amorphous Si3N4 with 4.3 NH2 and 4.3 NH per nm², reaction N-H* + HfCp(NMe2)3 → N-Hf(C5H5)(NMe2)2* + HNMe2 (HfCp(NMe2)3 = (cyclopentadienyl)tris(dimethylamido)hafnium) at a full inhibitor layer of methanesulfonic acid (bound by MeSO3H + NH2* → CH3SO3* + NH3; 3.4 per nm²), 1.16 nm² cell, gas at 10 Pa by transition-state theory on optB88-vdW//r2SCAN+rVV10 (remark: not checked against measurements; a spectator ligand has slipped on or left its metal; from a constrained structure, not a true saddle; its edge-sharing tetrahedra may be unusually reactive; one patch of a glass that a learned potential made; the slab has a lower form; with estimated vibrations) => log10(r_net / s⁻¹) per site at 150 °C, competing reactions neglected -23.6, log10(r_net / s⁻¹) per site at 250 °C, competing reactions neglected -19.9, log10(r_net / s⁻¹) per site at 350 °C, competing reactions neglected -17.4
amorphous SiO₂ surface bearing 4.1 OH groups per nm², reaction O-H* + Ru(EtCp)(dmpd) → O-Ru(dmpd)* + EtCpH (Ru(EtCp)(dmpd) = (2,4-dimethylpentadienyl)(ethylcyclopentadienyl)ruthenium), 1.45 nm² cell, gas at 10 Pa by transition-state theory on optB88-vdW//r2SCAN+rVV10 (remark: r2SCAN+rVV10 missed its lab check on sticking probabilities; an approximate top, which may be no true saddle; one patch of a glass that a learned potential made; the saddle may be that of another motion; the slab has a lower form; with estimated vibrations) => log10(r_net / s⁻¹) per site at 150 °C, competing reactions neglected -8.6, log10(r_net / s⁻¹) per site at 250 °C, competing reactions neglected -5.3, log10(r_net / s⁻¹) per site at 350 °C, competing reactions neglected -3.8, log10(r_net / s⁻¹) per site at 450 °C, competing reactions neglected -2.8
clean W(110), reaction [I]* + Hf(NMe2)4 → NMe2* + [I]Hf(NMe2)3 (Hf(NMe2)4 = tetrakis(dimethylamido)hafnium) at a full inhibitor layer of iodoethane (bound by EtI → C2H4* + I* + ½ H2; 2.7 per nm²), 1.48 nm² cell, gas at 10 Pa by transition-state theory on optB88-vdW//r2SCAN+rVV10 (remark: not checked against measurements; an unconfirmed saddle; the separated products may be too high; with estimated vibrations) => log10(r_net / s⁻¹) per site at 150 °C, competing reactions neglected -14.7, log10(r_net / s⁻¹) per site at 250 °C, competing reactions neglected -13.2, log10(r_net / s⁻¹) per site at 350 °C, competing reactions neglected -12.1
amorphous TiO₂ surface bearing 4.1 OH groups per nm², reaction [C4H9S]* + MoO2Cl2 → Cl* + [C4H9S]MoO2Cl at a full inhibitor layer of butanethiol (bound by BuSH + OH* → C4H9S* + H2O; 2.7 per nm²), 1.46 nm² cell, gas at 10 Pa by transition-state theory on optB88-vdW//r2SCAN+rVV10 (remark: not checked against measurements; in the adsorbed product the ligand only bridges to the surface; no saddle was found; one patch of a glass that a learned potential made; the products lie above the transition state; with estimated vibrations) => log10(r_net / s⁻¹) per site at 250 °C, competing reactions neglected 3.0, log10(r_net / s⁻¹) per site at 400 °C, competing reactions neglected 3.5, log10(r_net / s⁻¹) per site at 550 °C, competing reactions neglected 3.7
amorphous Al₂O₃ surface bearing 7.2 OH groups per nm², reaction O-[C3H9Si]* + MoCp2H2 → O-MoH(C5H5)2* + [C3H9Si]H (MoCp2H2 = bis(cyclopentadienyl)dihydridomolybdenum) at a full inhibitor layer of (dimethylamino)trimethylsilane (bound by SiMe3(NMe2) + H* → SiC3H9* + C2H7N; 2.7 per nm²), less one molecule per cell,, 1.11 nm² cell, gas at 10 Pa by transition-state theory on HSE06-D3(BJ)//r2SCAN+rVV10 (remark: not checked against measurements; from a constrained structure, not a true saddle; one patch of a glass that a learned potential made; the slab has a lower form; with estimated vibrations) => log10(r_net / s⁻¹) per site at 150 °C, competing reactions neglected -32.4, log10(r_net / s⁻¹) per site at 250 °C, competing reactions neglected -26.4, log10(r_net / s⁻¹) per site at 350 °C, competing reactions neglected -22.3
amorphous HfO2 with 6.7 OH per nm², reaction [C4H4N]* + HfCp(NMe2)3 → NMe2* + [C4H4N]Hf(C5H5)(NMe2)2 (HfCp(NMe2)3 = (cyclopentadienyl)tris(dimethylamido)hafnium) at a full inhibitor layer of pyrrole (bound by pyrrole + OH* → C4H4N* + H2O; 3.3 per nm²), 1.19 nm² cell, gas at 10 Pa by transition-state theory on ωB97M-V//r2SCAN+rVV10 (remark: not checked against measurements; an unconfirmed saddle; one patch of a glass that a learned potential made; with estimated vibrations) => log10(r_net / s⁻¹) per site at 150 °C, competing reactions neglected -7.3, log10(r_net / s⁻¹) per site at 250 °C, competing reactions neglected -7.0, log10(r_net / s⁻¹) per site at 350 °C, competing reactions neglected -6.8
clean Ru(0001), reaction Hf(NMe2)4 → Hf(NMe2)3* + NMe2* (Hf(NMe2)4 = tetrakis(dimethylamido)hafnium) at a full inhibitor layer of benzaldehyde (bound by benzaldehyde → C7H5O* + ½ H2; 2.5 per nm²), less one molecule per cell,, 1.57 nm² cell, gas at 10 Pa by transition-state theory on rev-vdW-DF2//r2SCAN+rVV10 (remark: not checked against measurements; the inhibitors move aside, over an unknown barrier; with estimated vibrations) => log10(r_net / s⁻¹) per site at 150 °C, competing reactions neglected -14.7, log10(r_net / s⁻¹) per site at 250 °C, competing reactions neglected -13.2, log10(r_net / s⁻¹) per site at 350 °C, competing reactions neglected -12.1
clean Mo(110), reaction WF6 → WF5* + F*, 1.12 nm² cell, gas at 10 Pa by transition-state theory on r2SCAN+rVV10 (remark: this method missed its lab check on sticking probabilities; a higher saddle may lie on the way; a lower path may exist; the adsorbed molecule has a nearly broken bond; the product can fall back, so it assumes a further step that takes 1 s) => log10(r_net / s⁻¹) per site at 150 °C, competing reactions neglected 2.5, log10(r_net / s⁻¹) per site at 250 °C, competing reactions neglected 2.1, log10(r_net / s⁻¹) per site at 350 °C, competing reactions neglected 1.8, log10(r_net / s⁻¹) per site at 450 °C, competing reactions neglected 1.5
hydroxylated m-ZrO₂(-111) slab carrying 4.5 bridging OH per nm², reaction O-[C4H12NSi]* + Zr(NMe2)4 → O-Zr(NMe2)3* + [C4H12NSi]NMe2* (Zr(NMe2)4 = tetrakis(dimethylamido)zirconium) at a full inhibitor layer of bis(dimethylamino)dimethylsilane (bound by SiMe2(NMe2)2 + H* → SiC4H12N* + C2H7N; 2.3 per nm²), 1.33 nm² cell, gas at 10 Pa by transition-state theory on HSE06-D3(BJ)//r2SCAN+rVV10 (remark: not checked against measurements; from a constrained structure, not a true saddle; the final products' energy is unknown; the reference layer relaxed to a lower form; with estimated vibrations) => log10(r_net / s⁻¹) per site at 150 °C, competing reactions neglected -49.2, log10(r_net / s⁻¹) per site at 250 °C, competing reactions neglected -41.4, log10(r_net / s⁻¹) per site at 350 °C, competing reactions neglected -36.1
H-terminated Si(110) (one H per top-layer Si atom), reaction Si-H* + SiH3Me → Si-SiH2Me* + H2 (SiH3Me = methylsilane), 1.25 nm² cell, gas at 10 Pa by transition-state theory on HSE06-D3(BJ)//r2SCAN+rVV10 (remark: r2SCAN+rVV10 missed its lab check on sticking probabilities; a lower path may exist) => log10(r_net / s⁻¹) per site at 150 °C, competing reactions neglected -24.4, log10(r_net / s⁻¹) per site at 250 °C, competing reactions neglected -19.4, log10(r_net / s⁻¹) per site at 350 °C, competing reactions neglected -16.0, log10(r_net / s⁻¹) per site at 450 °C, competing reactions neglected -13.5
amorphous Si2N2O with 1.7 NH2, 3.4 OH and 3.4 NH per nm², reaction Ru(tmm)(CO)3 → Ru(tmm)(CO)2* + CO (Ru(tmm)(CO)3 = tricarbonyl(trimethylenemethane)ruthenium) at a full inhibitor layer of (dimethylamino)trimethylsilane (bound by SiMe3(NMe2) + H* → SiC3H9* + C2H7N; 2.5 per nm²), 1.18 nm² cell, gas at 10 Pa by transition-state theory on r2SCAN+rVV10 (remark: not checked against measurements; a spectator ligand has slipped on or left its metal; from a constrained structure, not a true saddle; its edge-sharing tetrahedra may be unusually reactive; one patch of a glass that a learned potential made; the slab has a lower form; with estimated vibrations) => log10(r_net / s⁻¹) per site at 150 °C, competing reactions neglected -28.4, log10(r_net / s⁻¹) per site at 250 °C, competing reactions neglected -23.0, log10(r_net / s⁻¹) per site at 350 °C, competing reactions neglected -19.3
bare TiN(100), reaction [C6H5N]H* + WF6 → [C6H5N]WF5* + HF at a full inhibitor layer of aniline (bound by aniline → C6H6N* + ½ H2; 4.5 per nm²), less one molecule per cell,, 1.78 nm² cell, gas at 10 Pa by transition-state theory on rev-vdW-DF2//r2SCAN+rVV10 (remark: not checked against measurements; from a constrained structure, not a true saddle; the adsorbed precursor is ionized, so this holds only at about one per cell; the top may be a constrained point on the way into the layer; with estimated vibrations) => log10(r_net / s⁻¹) per site at 250 °C, competing reactions neglected -0.7, log10(r_net / s⁻¹) per site at 400 °C, competing reactions neglected -0.8, log10(r_net / s⁻¹) per site at 550 °C, competing reactions neglected -0.8
clean Pt(111), reaction Hf(NEtMe)4 → C12H31HfN4* + H* (by C-H scission; Hf(NEtMe)4 = tetrakis(ethylmethylamido)hafnium), 1.07 nm² cell, gas at 10 Pa by transition-state theory on optB88-vdW//r2SCAN+rVV10 (remark: r2SCAN+rVV10 missed its lab check on sticking probabilities; assumes that the H is carried off; crowded by its periodic images; its electronic state is in doubt; with estimated vibrations) => log10(r_net / s⁻¹) per site at 150 °C, competing reactions neglected 4.0, log10(r_net / s⁻¹) per site at 250 °C, competing reactions neglected 4.1, log10(r_net / s⁻¹) per site at 350 °C, competing reactions neglected 4.0, log10(r_net / s⁻¹) per site at 450 °C, competing reactions neglected 4.0